| crystal | system | functional | remark | result |
|---|---|---|---|---|
| AlN (aluminum nitride) | (Hf_Al–Ga_Al) defect complex, charge -1, atom: N with 3 Al at 1.79 to 1.95 Å and 1 Hf at 2.02 Å, 2.0 Å from the defect | HSE06 ΔSCF on r²SCAN geometries | such values missed their lab check | ΔEB(N 1s) relative to the perfect crystal -2.09 eV |
| Si3N4/Al0.25Ga0.75N system (polar Al0.25Ga0.75N orientations) | N atom (bonded to 3 Si at 1.73 to 1.88 Å; 3.5 Å from the defect's centre; 3.7 Å into the amorphous Si3N4 from the interface at the metal face (0001) of Al0.25Ga0.75N) at an N vacancy (charge -1; 5.3 Å into the amorphous Si3N4 from the interface at the N face (000-1) of Al0.25Ga0.75N) in a stack | r²SCAN ΔSCF on HSE06 geometries | atoms' shifts narrowly missed their lab check; one small model of the interface | N 1s core-level shift relative to the same atom in the defect-free structure -0.36 eV |
| hydroxylated α-cristobalite SiO2(101) (single silanols, 4.9 OH/nm²) | N atom (in a molecule with no bond to the surface; bonded to 2 H and N; accepting an H bond from O) of intact adsorbed tBuNHNH2, coverage 0.61 × 10¹⁴ cm⁻² | HSE06 ΔSCF on r²SCAN+rVV10 geometries | not checked against measurements | core-level N 1s binding-energy shift (relative to N bonded to 2 H and N in gaseous tBuNHNH2) 0.74 eV |
| bare rutile TiO2(110) | N atom (in NH2; bonded to 2 H, and to Ti of the surface; accepting an H bond from O) of the adsorbed product of the step NH3 → NH2* + H* (NH3 dissociates at a bond to H), coverage 0.87 per nm² | PBEsol ΔSCF on r²SCAN+rVV10 geometries | not checked against measurements; the product may have lower forms | XPS chemical shift of N 1s vs. N bonded to 3 H in NH3(g) -1.98 eV |
| SiO2/Si3N4 (model 2) | N atom (bonded to 3 Si at 1.73 to 1.77 Å; 3.2 Å from the defect's centre; 5.2 Å into the amorphous Si3N4 from the other interface) at a Si dangling bond (backed by three N) (charge -1; 5.4 Å into the amorphous Si3N4 from the interface) in a stack | r²SCAN ΔSCF on HSE06 geometries | atoms' shifts narrowly missed their lab check; one small model of the interface; the defect has rebonded away from its first site | N 1s core-level shift relative to the same atom in the defect-free structure -0.22 eV |
| Si3N4/GaN system (polar GaN orientations) | N atom (bonded to 3 Si at 1.75 to 1.86 Å; 3.3 Å from the defect's centre; 2.8 Å into the amorphous Si3N4 from the interface at the N face (000-1) of GaN) at interstitial H (charge +1; 0.2 Å into the amorphous Si3N4 from the interface at the N face (000-1) of GaN) in a stack | PBEsol ΔSCF on HSE06 geometries | atoms' shifts narrowly missed their lab check; one small model of the interface | N 1s core-level shift relative to the same atom in the defect-free structure 0.29 eV; initial-state N 1s binding energy shift relative to the same atom in the defect-free structure 0.31 eV; ΔEB^final(N 1s), screening term only, vs. the same atom without the defect -0.02 eV |
| Cu(111) (clean surface) | N atom (bonded to 2 C and As, and to Cu of the surface) of intact adsorbed As(NMe2)3, coverage 1.14 × 10¹⁴ cm⁻² | PBEsol ΔSCF on r²SCAN+rVV10 geometries | not checked against measurements | core-level N 1s binding-energy shift (relative to N bonded to 2 C and As in gaseous As(NMe2)3, after adding the adsorbate-free surface's work function) 0.20 eV |
| hydroxylated monoclinic HfO2(-111) surface (2.3 terminal OH/nm², 2.3 bridging OH/nm²) | N atom (in C7H11NZr; bonded to 2 C and Zr, and to Hf of the surface) of the adsorbed product of the step O-H* + O-Zr(C5H5)(NMe2)2* → (O)2Zr(C5H5)(NMe2)* + HNMe2 (earlier: ZrCp(NMe2)3 binds at O-H and loses NMe2 as HNMe2), coverage 0.76 × 10¹⁴ cm⁻² | HSE06 ΔSCF on r²SCAN+rVV10 geometries | not checked against measurements; the product may have lower forms | N 1s BE shift relative to the average over 3 N atoms with 2 C and one Zr neighbor in free ZrCp(NMe2)3 molecules 0.29 eV |